Simulation summary

At the r2SCAN+rVV10 level, the etch step HCl(g) → Cl (on 3 Pd) + H (on 3 Pd) (HCl breaking its H-Cl bond) on bare palladium (111) facet (1.05 nm² cell) (remark: r2SCAN+rVV10's magnetism here may be an artefact) shows a zero-point correction to the adsorption energy before reaction of -0.05 eV and a change in zero-point energy from the separated reactants to the product of 0.01 eV. According to r2SCAN+rVV10, the reaction Ga(C2H5)3(g) → Ga(C2H5)2* + C2H5* (dissociative adsorption; the two halves go to the two atoms of one dimer) at whichever two nearby dimer atoms give the lowest path (bare Ge and bare Ge) on adsorbate-free Ge(001)-(2×1) (2.56 nm² cell) has a zero-point energy correction to the adsorption energy before reaction of -0.02 eV and a zero-point correction to ΔE_rxn, from the separated reactants to the product of 0.03 eV. According to r2SCAN+rVV10, the reaction AlMe2(OiPr) → AlMe(OiPr)* + Me* (dissociative adsorption) on uncovered Ta(110) surface (1.23 nm² cell) has a zero-point energy correction to the adsorption energy before reaction of -0.01 eV and a zero-point correction to ΔE_rxn, from the separated reactants to the product of -0.04 eV. At the r2SCAN+rVV10 level, the ligand transfer Cl* + Al(CH3)3 → CH3* + AlCl(CH3)2, which hands CH3 to the added Co atom (originally bonded to 4 Cl) on (10-14) CoCl2 with one additional CoCl2 unit (1.49 nm² cell) shows a zero-point correction to the adsorption energy before reaction of 0.08 eV and a zero-point correction to ΔEr, non-interacting reactants to non-interacting products of 0.02 eV. At the r2SCAN+rVV10 level, the reaction AsH3(g) + Cl* → AsH2* + HCl(g) (exchange with a surface group; the molecule's H atom bonds to the surface group's Cl atom, and the rest of the molecule stays on the surface) at a surface Ga atom on otherwise clean GaP(001)-2×4 with mixed dimers (a neighbouring P bears H, 2.36 nm² cell) (remark: includes a rearrangement of the surface; that state lies past the path's highest saddle) shows a zero-point energy correction to the adsorption energy before reaction of 0.05 eV. At the r2SCAN+rVV10 level, the ligand transfer O* + PCl3 → O-PCl2* + Cl*, which hands Cl to a top Ti atom (originally bonded to 5 O) on adsorbate-free rutile-type TiO2(110) (1.15 nm² cell) (remark: its electronic state is in doubt; sensitive to the slab's thickness; the surface has already gained unpaired spins) shows a zero-point correction to the adsorption energy before reaction of 0.08 eV. According to r2SCAN+rVV10, the etch step HF(g) → F (on 1 Y) + H (on 1 O) (HF splitting its H-F bond, starting over Y and O) on fluorinated (111) facet of bixbyite Y2O3 carrying 9.3 F per square nanometre (1.94 nm² cell) (remark: the surface has many forms, and lower ones may exist) has a zero-point correction to the adsorption energy before reaction of 0.07 eV and a change in zero-point energy from the separated reactants to the product of 0.10 eV. At the r2SCAN+rVV10 level, the etch step SF4(g) → F (on 2 Zn) + SF3 (on 1 O) (SF4 breaking its S-F bond) on clean wurtzite ZnO(10-10) surface (1.34 nm² cell) (remark: the adsorbed state is a chemically bound adduct; the path starts from an adduct) shows a ZPE correction to the reactant adsorption energy of -0.01 eV. At the r2SCAN+rVV10 level, the ligand transfer F* + BCl3 → Cl* + BFCl2, which hands Cl to a top In atom (originally bonded to 6 F; already with 2 Cl in place of as many F) on InF3(01-12) (1.17 nm² cell) shows a zero-point correction to the adsorption energy before reaction of 0.01 eV. At the r2SCAN+rVV10 level, the reaction N-SiH2(NHtBu)* + H → N-SiH2* + tBuNH2 (ligand's removal by a hydrogen atom; following N-H* + SiH2(NHtBu)2 → N-SiH2(NHtBu)* + tBuNH2; the grafted Si is bonded to one NH of the surface) on β-Si3N4(0001) functionalized with 6.0 NH2 and 6.0 NH per square nanometer (1.50 nm² cell) (remark: no other adsorption site was searched) shows a zero-point energy correction to the adsorption energy before reaction of 0.06 eV. According to r2SCAN+rVV10, the ligand transfer O* + MoF6 → O-MoF5* + F*, which hands F to a top Hf atom (originally bonded to 5 O) on pristine amorphous HfO2 surface (1.19 nm² cell) (remark: one patch of a glass that a learned potential made) has a zero-point correction to the adsorption energy before reaction of 0.05 eV and a change in zero-point energy from the separated reactants to the product of 0.03 eV. According to r2SCAN+rVV10, the etch step (*Si)2(*SiCl)SiCl + Br(g) → Si-Br-Si, with the radical bridging the two atoms whose bond has parted (Br• breaking the Si-Si dimer bond) on (2×1)-reconstructed Si(100) carrying one Cl on every dimer atom (1.18 nm² cell) (remark: without the halogen atom's spin-orbit coupling) has a zero-point correction to the adsorption energy before reaction of 0.01 eV. At the r2SCAN+rVV10 level, the etch step COF2(g) → COF (on 1 O and 1 Zr) + F (on 2 Zr), with the surface's Zr-O and Zr-O formed, and Zr-O parted (COF2 breaking its C-F bond) on clean monoclinic ZrO2(001) surface (1.07 nm² cell) (remark: the surface is metastable, as it has a lower form) shows a zero-point correction to the adsorption energy before reaction of 0.04 eV and a change in zero-point energy from the separated reactants to the product of 0.07 eV. According to r2SCAN+rVV10, the etch step Cl2(g) → Cl (on 1 S) + Cl (on 1 Zn) (Cl2 breaking its Cl-Cl bond) on bare zinc-blende ZnS(110) (1.22 nm² cell) has a zero-point correction to the adsorption energy before reaction of 0.01 eV and a change in zero-point energy from the separated reactants to the product of 0.02 eV. According to r2SCAN+rVV10, the reaction O-AlH2(NMe3)* + O3 → O-AlH(NMe3)(OOOH)* (oxidant's insertion; following O-H* + AlH3(NMe3) → O-AlH2(NMe3)* + H2; the grafted Al is bonded to one O of the surface) on α-cristobalite SiO2(101) with 4.9 single silanols per nm² (1.63 nm² cell) has a zero-point energy correction to the adsorption energy before reaction of 0.03 eV and a zero-point correction to ΔE_rxn, from the separated reactants to the product of 0.20 eV. According to r2SCAN+rVV10, the reaction Zn(CH3)2(g) → ZnCH3* + CH3* (dissociative adsorption) at two atoms of one trimer (bare As and bare As) on (111)B-oriented InAs with a clean 2×2 surface (1.92 nm² cell) has a zero-point energy correction to the adsorption energy before reaction of 0.04 eV.